Formula; System; Functional; Result
hydroxylated α-cristobalite SiO2(101) with 4.9 single silanols per nm²; "reaction O-MoCl4* + BEt3 → O-MoEtCl3* + BEt2Cl (ligand swap with a co-reactant; following O-H* + MoCl5 → O-MoCl4* + HCl; the grafted Mo is bonded to one O of the surface), A = 1.63 nm² per surface cell"; r2SCAN+rVV10; "TS distance between the Mo and C atoms that become bonded 2.32 Å; TS distance between the B and Cl atoms that become bonded 1.90 Å; TS bond length of the C–B bond that is cleaved 2.16 Å; TS bond length of the Mo–Cl bond that is cleaved 2.47 Å; lower bound on the imaginary vibrational wavenumber of the transition state 148 1/cm"
clean (110) surface of W; reaction Mo(CO)6 → Mo(CO)5* + CO* (dissociative adsorption), A = 1.13 nm² per surface cell; r2SCAN+rVV10; "TS bond length of the Mo–C bond that is cleaved 2.71 Å; lower bound on the imaginary vibrational wavenumber of the transition state 122 1/cm"